[PBE] wurtzite ZnSe (P63mc), (11-20)-oriented surface, 6.1 Å thick: E_vac − E_CBM = 3.71 eV; vs lab value: ZnSe (F-43m): electron affinity = 4.09 eV (approximate value)
[PBEsol] Cs2SiF6 (Fm-3m), (110)-oriented surface, 6.3 Å thick: E_vac − E_CBM = 1.22 eV
[r²SCAN+D4] Cd2ZnS2Se (I-4m2), (100)-oriented surface, 4.1 Å thick: E_vac − E_CBM = 3.53 eV
[revPBE] ZnSiO3 (C2/m), (100) surface, 5.0 Å film: E_vac − E_CBM = 4.15 eV
[LDA] Hf3S5Se, sheet (remark: doubtful): E_vac − E_CBM = 5.47 eV
[PBEsol] Mg4ZnO5 (C2/m), (100)-oriented surface, 8.6 Å thick: E_vac − E_CBM = 4.23 eV
[HSE06@PBE] Cs2SnI6 (Fm-3m), (111)-oriented surface, 7.0 Å thick: E_vac − E_CBM = 4.96 eV
[PBE] Si (Ia-3), (110) surface, 9.4 Å film, hydrogen-capped: E_vac − E_CBM = 4.00 eV
[PBE+U] MgV2O6 (C2/m), (010)-oriented surface, 6.9 Å thick: E_vac − E_CBM = 4.46 eV
[PBEsol] 15R-ZnS (R3m), (11-20) surface, 7.6 Å film: E_vac − E_CBM = 3.54 eV; vs lab value: ZnS (phase not stated): electron affinity = 3.9 eV (300 K)
[revTPSS] BaHCl (P4/nmm), (100) surface, 10.9 Å film: E_vac − E_CBM = 1.01 eV
[PBEsol] SnSiGe2 (P3m1), (11-20)-oriented surface, 8.2 Å layer with hydrogen surface passivation: E_vac − E_CBM = 3.36 eV